Computed values

At the r²SCAN level, La2Ag2Zn3 in #12 shows an elastic constant (C46) of -6.0 GPa. According to r²SCAN, MoRh4Pt4 in #139 has an elastic constant (C11) of 478 GPa, an elastic constant (C12) of 155 GPa, an elastic constant (C13) of 219 GPa, an elastic constant (C33) of 413 GPa, an elastic constant (C44) of 167 GPa and an elastic constant (C66) of 108 GPa.